{"formula": "calcium cobalt rhodium oxide Ca3CoRhO6", "sg": "P-1", "xc": "r2SCAN+U", "average phonon frequency of the Ca atoms [cm⁻¹]": 212, "average phonon frequency of the Co atoms [cm⁻¹]": 167, "average phonon frequency of the Rh atoms [cm⁻¹]": 267, "average phonon frequency of the O atoms [cm⁻¹]": 391}